First-principles data

At the r2SCAN meta-GGA level, V_O in amorphous Ga-Zn-O (Ga:Zn = 1:1 at. ratio) (EF at CBM, ½O2 as reference state, 162-atom structure no. 7) (remark: a learned potential made the glass; not checked against measurements) shows a sum of the lowest formation energy and the long-range migration barrier, charge +2 of 4.58 eV.